DFT-r2SCAN predicts that Re at a Σ17(530)[001] STGB of bcc Mo (A = 0.87 nm² per solute) (remark: this method missed its lab check) has a segregation energy from a substitutional site in bulk Mo (negative if bound) (most stable site) of -0.31 eV.